First-principles data

| crystal | system | method | remark | result |
|---|---|---|---|---|
| gaseous SO2I2 | name: diiododioxosulfur | ωB97M-V//ωB97X-D3(BJ) | not checked against measurements; spin-contaminated | anion vertical detachment energy 4.11 eV |
| gaseous PdF2 | name: palladium difluoride | B2GP-PLYP-D3(BJ)//ωB97X-D3(BJ) | not checked against measurements | anion vertical detachment energy 4.04 eV |
| gaseous As4 | name: tetraarsenic | B2GP-PLYP-D3(BJ)//ωB97X-D3(BJ) | not checked against measurements; spin-contaminated | anion vertical detachment energy 1.47 eV |
| gaseous WCpH2 | name: (cyclopentadienyl)dihydridotungsten | PBE0-D3(BJ)//ωB97X-D3(BJ) | not checked against measurements | anion vertical detachment energy 1.01 eV |
| gaseous RhMeCl2 | name: dichloro(methyl)rhodium | CCSD(T)//ωB97X-D3(BJ) | not checked against measurements | anion vertical detachment energy 3.52 eV |
| gaseous PdCp | name: (cyclopentadienyl)palladium | CCSD(T)//ωB97X-D3(BJ) | not checked against measurements | vertical detachment energy of the rearranged anion 1.79 eV |
| gaseous TiH2F | name: fluorodihydridotitanium | r²SCAN-D4//ωB97X-D3(BJ) | not checked against measurements; an electronic state is unsure | anion vertical detachment energy 1.36 eV |
| gaseous CrI3 | name: chromium triiodide | B2GP-PLYP-D3(BJ)//ωB97X-D3(BJ) | not checked against measurements; probably a little low, as the bonds to iodine come out too short | anion vertical detachment energy 4.03 eV |
| gaseous W(CO)(NH3) | name: ammine(carbonyl)tungsten | PBE0-D3(BJ)//ωB97X-D3(BJ) | not checked against measurements; an electronic state is unsure | anion vertical detachment energy 0.77 eV |
| gaseous Ni(CO)3(PMe3) | name: tricarbonyl(trimethylphosphine)nickel | ωB97M-V//ωB97X-D3(BJ) | not checked against measurements; the double hybrid and the other functionals disagree; the ion is at best metastable | anion vertical detachment energy 0.35 eV |
| gaseous SeOCl | name: chlorooxoselenium | r²SCAN-D4//ωB97X-D3(BJ) | not checked against measurements; a ground state's spin is unsure | anion vertical detachment energy 3.96 eV |
| gaseous Ni(O)H | name: hydridooxonickel | CCSD(T)//ωB97X-D3(BJ) | not checked against measurements | anion vertical detachment energy 2.99 eV |
| gaseous MgO | name: magnesium monoxide | ωB97M-V//ωB97X-D3(BJ) | not checked against measurements | anion vertical detachment energy 1.69 eV |
| gaseous Zr(OMe)2 | name: dimethoxozirconium | r²SCAN-D4//ωB97X-D3(BJ) | not checked against measurements | anion vertical detachment energy 0.51 eV |
| gaseous TaMe2 | name: dimethyltantalum | ωB97M-V//ωB97X-D3(BJ) | not checked against measurements; a ground state's spin is unsure; spin-contaminated | anion vertical detachment energy 0.56 eV |
| gaseous MnI3 | name: manganese triiodide | PBE0-D3(BJ)//ωB97X-D3(BJ) | not checked against measurements; includes a large, rough spin-orbit shift; probably a little low, as the bonds to iodine come out too short | anion vertical detachment energy 4.40 eV |
| gaseous CH2I2 | name: diiodomethane | ωB97M-V//ωB97X-D3(BJ) | not checked against measurements; spin-contaminated; not a one-electron transition, so may not be a spectrum's first strong band | anion vertical detachment energy (anion consists of loosely bound fragments) 3.22 eV |
| gaseous FeBr | name: iron monobromide | CCSD(T)//ωB97X-D3(BJ) | not checked against measurements | anion vertical detachment energy 1.76 eV |
| gaseous c-C5F8 | name: octafluorocyclopentene | B2GP-PLYP-D3(BJ)//ωB97X-D3(BJ) | not checked against measurements | anion vertical detachment energy 2.21 eV |
| gaseous C6F6 | name: hexafluorobenzene | PBE0-D3(BJ)//ωB97X-D3(BJ) | not checked against measurements | anion vertical detachment energy 1.62 eV |
| gaseous NiH2 | name: nickel dihydride | B2GP-PLYP-D3(BJ)//ωB97X-D3(BJ) | not checked against measurements | anion vertical detachment energy 2.19 eV |
| gaseous Mo(CO)2 | name: dicarbonylmolybdenum | ωB97M-V//ωB97X-D3(BJ) | not checked against measurements | anion vertical detachment energy 1.29 eV |
| gaseous Zr(NH2) | name: amidozirconium | CCSD(T)//ωB97X-D3(BJ) | not checked against measurements; not a one-electron transition, so may not be a spectrum's first strong band | anion vertical detachment energy 0.52 eV |
| gaseous SF3Cl | name: chlorotrifluorosulfur | ωB97M-V//ωB97X-D3(BJ) | not checked against measurements; spin-contaminated | anion vertical detachment energy 4.30 eV |